Calculated properties

With r²SCAN+U, we obtain for NaFeF4 in P21/c a largest atomic moment of 4.02 μB, a magnetisation of 0.00 T and a lead of parallel spins over the best other order of -63 meV per magnetic atom. With an optimally tuned hybrid with spin-orbit coupling, we obtain for RbYW2O8 in P4/nnc a calculated band gap of 7.10 eV. With DFT (r2SCAN), we obtain for LiS₂Sc in Pm a volume of 17.9 Å³/atom. Calculations on Li2MgGeO4 in P2/c with DFT (r2SCAN) yield a shear modulus of 90.6 GPa and a Young's modulus of 220 GPa.